Computed values

Task: estimate the harmonic transition-state theory on RPBE//rev-vdW-DF2 result for the reaction SiI3OC(CH3)(CHC(CH3)(O))* → SiI2OC(CH3)(CHC(CH3)(O))* + I* on Si-terminated IrSi(011) (axes b < a < c) (remark: a lower, chelated state may have been missed; the barrier may be too low, as DFT didn't follow the whole path).
Answer: log10(k_1/s⁻¹), forward step, T = 200 °C 9.5, log10(k_1/s⁻¹), forward step, T = 300 °C 10.1 and log10(k_1/s⁻¹), forward step, T = 400 °C 10.6

Q: What does transition-state theory on rev-vdW-DF2//r2SCAN+rVV10 give for the reaction [C2H5O]* + Hf(NMe2)4 → NMe2* + [C2H5O]Hf(NMe2)3 (Hf(NMe2)4 = tetrakis(dimethylamido)hafnium) at a full inhibitor layer of ethanol (bound by EtOH + OH* → C2H5O* + H2O; 5.6 per nm²) on Cu₂O(100) with 5.6 bridging OH per 100 Å² (model for the native oxide on copper) (1.43 nm² cell, gas at 10 Pa) (remark: not checked against measurements; a higher saddle may lie on the way; from a constrained structure, not a true saddle; with estimated vibrations)?
A: The Arrhenius activation energy of the reaction from the adsorbed state at 250 °C is 2.32 eV, the log10 of the forward rate constant from the adsorbed state (s⁻¹) at 250 °C is -12.4 and the lg of the reactive collision probability at the surface at 250 °C is -27.6.

Q: What does r2SCAN+rVV10 give for one H2 molecule in hydrogenated amorphous carbon (a-C:H) with 36% H (modelled as C96H54) (at one cell's lowest site, centred 2.41 Å from the nearest atom of the undisturbed glass, closest contact H to H 2.23 Å) (remark: not checked against measurements; the glass is a bond-switching model)?
A: The energy of solution from the gas phase (negative if energetically favourable) is -0.12 eV and the zero-point correction to the dissolution energy is 0.07 eV.

Q: What does HSE06 on r2SCAN+rVV10 geometries give for a polar o-phase (Pca21) HfO₂ (001) film with 4 layers of metal ions and vacuum on both sides (polar axis c, with 1 × (OH⁻ added on the positive face and H⁺ added on the negative face) per 26 Å² cell) (remark: not checked against measurements; sensitive to the arrangement of H; the k-mesh can miss a band edge)?
A: The electron affinity E_vac − E_C (bulk E_C, surface with positive bound polarization charge) is 1.56 eV and the bulk-based EA of the negatively polarized surface is 1.57 eV.

Task: estimate the CCSD(T)//ωB97X-D3(BJ) result for the gas-phase dissociation PH(iPr) → PH + iPr (remark: not checked against measurements).
Answer: bond dissociation energy at 0 K 2.64 eV

Task: estimate the HSE result for a substitutional Li impurity at the Ga site in beta-gallium oxide (on the Ga site with 6 O neighbours at a mean 2.00 Å, net spin 1 μB at charge -1 and 0 μB at charge -2, in a metastable form at charge -1) (remark: such values missed their lab check).
Answer: E_rel (q = -1, from the q = -2 geometry) 0.82 eV, S (q = -1, from the q = -2 geometry) 18, effective vibrational quantum ħΩ at charge -1 along the generalized coordinate Q between charge states -1 and -2 37 meV, E_rel (q = -2, from the q = -1 geometry) 1.25 eV, S (q = -2, from the q = -1 geometry) 26 and effective vibrational quantum ħΩ at charge -2 along the generalized coordinate Q between charge states -1 and -2 43 meV

Q: What does RPBE//rev-vdW-DF2 give for the surface step RhCl(PF₃)₂* + Si* → Rh(PF₃)₂* + SiCl* on the (111) face of rhodium (remark: this method puts whole depositions too far uphill)?
A: The reaction energy for separately adsorbed reactants and products is -0.76 eV.

Q: What does transition-state theory on r2SCAN+rVV10 give for one N2 molecule in borophosphosilicate glass (Si₂₈B₆P₄O₇₅, B:P:Si = 3:2:14) (at one cell's bottleneck, in a ring of 5 Si, 1 B, 1 P and 7 O atoms, centred 2.26 Å from the nearest atom of the undisturbed glass, closest contact N to B 2.54 Å) (remark: not checked against measurements; the glass is a bond-switching model; uncertain by an order of magnitude or more; a real film may be far more permeable)?
A: The log₁₀[P/(mol m⁻¹ s⁻¹ Pa⁻¹)] (that cell, dilute gas, 25 °C) is -27.6, the log₁₀[P/(mol m⁻¹ s⁻¹ Pa⁻¹)] (that cell, dilute gas, 200 °C) is -23.0, the log₁₀[P/(mol m⁻¹ s⁻¹ Pa⁻¹)] (that cell, dilute gas, 400 °C) is -20.6 and the log₁₀[P/(mol m⁻¹ s⁻¹ Pa⁻¹)] (that cell, dilute gas, 900 °C) is -18.0.

Task: estimate the HSE06 on r2SCAN geometries result for an O atom (of a hydroxyl; neighbours Ga at 1.91 Å (which has 5 O), Ga at 1.95 Å (5 O); H at 0.978 Å; 0.98 Å from the defect) at interstitial H (charge +1; as a hydroxyl; nearest metals Ga at 2.4 Å, In at 2.5 Å, Ga at 2.5 Å, In at 2.6 Å and In at 3.3 Å) in amorphous In-Ga-O with In:Ga = 3:1 (remark: such values missed their lab check; a learned potential made the glass; the sign means little, as η is near 1).
Answer: nuclear quadrupole coupling constant C_Q of ¹⁷O 6.84 MHz and quadrupole asymmetry parameter η 0.76

Q: What does transition-state theory on rev-vdW-DF2//r2SCAN+rVV10 give for the reaction SiH2Cl2(g) + H* → SiH2Cl* + HCl(g) (exchange with a surface group; the two bonds swap partners) at a surface C atom at a step's edge on H-covered 4H-SiC(0001) with bilayer steps (2.62 nm² cell) (remark: not checked against measurements)?
A: The log10 of the reaction rate per free site in s⁻¹ from the gas at 1 Torr and 1100 °C is -7.4, the log10 of the reaction rate per free site in s⁻¹ from the gas at 1 Torr and 1350 °C is -5.6 and the log10 of the reaction rate per free site in s⁻¹ from the gas at 1 Torr and 1600 °C is -4.2.

Task: estimate the B2GP-PLYP-D3(BJ)//ωB97X-D3(BJ) result for the gas-phase dissociation SnMe(vinyl) → SnMe + C2H3 (remark: not checked against measurements).
Answer: bond dissociation energy at 0 K 2.82 eV

Q: What does CCSD(T)//ωB97X-D3(BJ) give for the Cl-loss channel forming SOCl⁻ in DEA to gaseous SOCl₂ (remark: not checked against measurements; a ground state's spin is unsure)?
A: The reaction threshold energy from thermochemistry at 0 K is 0.28 eV.

Task: estimate the scalar-relativistic r2SCAN result for the Co–Cd pair (neutral atoms, isolated) (lowest electronic state found, positive if the Cd end is positive).
Answer: dipole moment with the atoms 1.3 Å apart -1.00 D, dipole moment with the atoms 1.4 Å apart -1.38 D, dipole moment with the atoms 1.5 Å apart -0.33 D, dipole moment with the atoms 1.6 Å apart -0.05 D, dipole moment with the atoms 1.8 Å apart 0.07 D and dipole moment with the atoms 2 Å apart 0.11 D

Task: estimate the r2SCAN with semicore states result for an O atom (bonded to 2 Ga and 2 Zn at 1.85 to 2.12 Å) in amorphous Ga-Zn-O with Ga:Zn = 1:1 (defect-free, quenched sample 2) (remark: such values missed their lab check; a learned potential made the glass).
Answer: nuclear quadrupole coupling constant C_Q of ¹⁷O 2.27 MHz

Task: estimate the HSE06 ΔSCF on r2SCAN+rVV10 geometries result for a Cl atom (in Cl2OV; bonded to V; one of 2 alike) of the adsorbed product of the step O-H* + VOCl3 → O-VOCl2* + HCl on α-cristobalite SiO₂ (101) with silanol number α_OH = 4.9 nm⁻² (single silanols) (coverage 0.61 per nm²) (remark: not checked against measurements; the product may have lower forms).
Answer: Cl 2p3/2 core-level shift (CLS) from the line of Cl bound to V in gas-phase VOCl₃ -0.63 eV

Q: What does binary-encounter-Bethe (BEB) theory on Hartree-Fock orbitals with an ωB97M-V threshold give for gaseous SnHBr3 (name: tribromohydridotin) (remark: not checked against measurements)?
A: The σ_ion (total, electron impact, 100 eV) is 14.1 Å², the σ_ion (total, electron impact, 200 eV) is 10.5 Å², the σ_ion (total, electron impact, 500 eV) is 5.83 Å² and the σ_ion (total, electron impact, 1000 eV) is 3.45 Å².

Task: estimate the rev-vdW-DF2//r2SCAN+rVV10 result for the reaction HF(g) → HF(surface, split or whole) on reconstructed, F-bearing fluorinated monoclinic ZrO₂(-111) surface with 6.0 HF adsorbed per nm² (1.33 nm² cell) (remark: not checked against measurements; a rebuilt layer, which a real surface needn't reach).
Answer: coverage-averaged reaction energy, 0 → this coverage -0.98 eV and avg. reaction energy, initial coverage 4.5 nm⁻², final coverage as stated -1.17 eV

Task: estimate the r2SCAN+rVV10//rev-vdW-DF2 result for Ir(C2H4)Cp adsorbed on Ir(111) (remark: the same calculation in rev-vdW-DF2 missed its lab check).
Answer: ΔE_f (vs. Ir(s), CH₄(g), H₂(g)) 6.67 eV

Q: What does ωB97X-D3(BJ) give for gaseous TaHF3⁻ (singlet, anion of: trifluorohydridotantalum)?
A: The net atomic charge of tantalum in the Hirshfeld scheme is 0.15 e, the net atomic charge of hydrogen in the Hirshfeld scheme is -0.23 e, the min. signed Hirshfeld charge on one F atom is -0.32 e and the most positive Hirshfeld charge on a single F atom is -0.30 e.

Task: estimate the r2SCAN+rVV10 result for one Pt atom on free-standing pristine monolayer 1H-MoS2 (where it lands) (remark: this method missed its lab check).
Answer: normal distance to the central plane of the 2D layer 2.70 Å

Q: What does r2SCAN+rVV10 give for a 5-atom Ni cluster on bare ZrN(100) (lowest form found, unreacted with the surface) (remark: this method missed its lab check)?
A: The average adatom–adatom binding energy per atom of the cluster, isolated-adatom reference (positive = attractive) is 0.67 eV, the energy to remove one atom from the cluster as an isolated adatom is 1.18 eV, the per-atom energy with the bulk metal as zero is 0.86 eV, the binding energy per atom relative to free atoms (positive = bound) is 3.99 eV and the fragmentation energy into adsorbed clusters of 3 and 2 atoms is 1.31 eV.

Task: estimate the HSE06 on r2SCAN geometries result for an O atom (bonded to 3 In and 1 Zn; 2.79 Å from the defect) at an O vacancy holding one H (charge +1; as H on metal; the missing O was bonded to 3 In and 1 Zn; nearest metals Zn at 1.9 Å, In at 2.2 Å, In at 2.6 Å, In at 2.7 Å and Zn at 2.7 Å) in amorphous In-Zn-O with In:Zn = 1:1 (remark: such values missed their lab check; a learned potential made the glass).
Answer: nuclear quadrupole coupling constant C_Q of ¹⁷O 3.15 MHz

Q: What does PBEsol on r2SCAN geometries give for Cu migration by the interstitial mechanism in Ta (P42/mnm) (remark: not checked against measurements; activation energies built on it missed their lab check)?
A: The activation energy for migration in the [001] direction is 0.88 eV and the migration energy for three-dimensional diffusion is 1.01 eV.

Task: estimate the HSE06+rVV10 on r2SCAN+rVV10 geometries result for one Pt atom on free-standing graphene with a single C vacancy, at 2% biaxial tension (remark: the same calculation in r2SCAN+rVV10 missed its lab check).
Answer: E_b at the lowest-energy site, relative to the free atom (positive = bound) 7.99 eV, transition-state energy for penetration relative to the free atom -5.65 eV, energy at the global minimum site vs. adatom on the pristine sheet -6.24 eV and ΔE_TS for passing through the sheet (ref. adatom on pristine sheet) -3.90 eV

Task: estimate the PBE0-D3(BJ)//ωB97X-D3(BJ) result for the gas-phase dissociation Zn(NMe2) → Zn + NMe2 (remark: not checked against measurements).
Answer: bond dissociation energy at 0 K 0.36 eV

Q: What does r2SCAN+rVV10 give for polar orthorhombic ZrO₂ (space group Pca2_1) with 9.38% of the cations replaced by Al and 9.38% by V (stress-free, one quasi-random Zr26Al3V3O64 cell) (remark: the polar phase is strongly distorted)?
A: The ECN of Al is 4.8, the mean bond length around Al is 1.902 Å, the ECN of Zr is 6.2, the mean bond length around Zr is 2.122 Å, the ECN of V is 4.5 and the mean bond length around V is 1.807 Å.

Task: estimate the RPBE result for interstitial B at the Σ5 (310)[001] symmetric tilt grain boundary in θ-CuAl2 (one solute atom per 0.91 nm²) (remark: not checked against measurements).
Answer: ΔW_sep per solute atom (Rice-Wang), solute at the most stable site of either fracture surface, negative for embrittlement -0.09 eV

Q: What does ωB97M-V//ωB97X-D3(BJ) give for the Cl⁻ + TaCl₂I dissociation channel of isolated TaCl₃I⁻ (remark: not checked against measurements; a ground state's spin is unsure)?
A: The 0 K dissociation energy is 2.97 eV.

Task: estimate the r2SCAN ΔSCF on r2SCAN+rVV10 geometries result for an O atom (in C6H15O3Si; bonded to C and Si) of reacted Si(OEt)4 (split into C6H15O3Si (on W) and C2H5O (on W)) on pristine W(110) (coverage 0.88 per nm²) (remark: its lab check passed, but had no case like this; other products may be lower).
Answer: E_B(O 1s) (E_F = 0, calibrated to one experimental line) 531.89 eV

Q: What does ωB97M-V without VV10//ωB97X-D3(BJ) give for gaseous ZrCl2I (name: dichloroiodozirconium)?
A: The molecular dipole moment is 0.18 D.

Task: estimate the optB88-vdW//PBE0-D3(BJ) result for the gas-phase reaction Al(CH3CH(CH2)CH3)2(hfac) → AlH(CH3CH(CH2)CH3)(hfac) + CH3C(CH2)CH3 (hfac: hexafluoroacetylacetonate) (remark: the same calculation in ωB97M-V missed its lab check on main-group barriers).
Answer: ΔH‡ at 298 K for one step 162.2 kJ mol⁻¹

Task: estimate the RPBE ΔSCF on r2SCAN+rVV10 geometries result for a C atom (bonded to H and 2 C, and to Ru and Al of the surface; one of 2 alike) of intact adsorbed (benzene)(1,3-cyclohexadiene)ruthenium on bare RuAl (110) substrate (coverage 1.00 per nm²) (remark: not checked against measurements; partly dissociated, with a bond stretched by over 18%; at best metastable, as a reacted form is lower).
Answer: core-level C 1s binding-energy shift (relative to C bonded to H, 2 C and Ru in gaseous Ru(C6H6)(chd), 1.41, 1.42 and 2.24 Å from its heavy neighbours, after adding the adsorbate-free surface's work function) -1.21 eV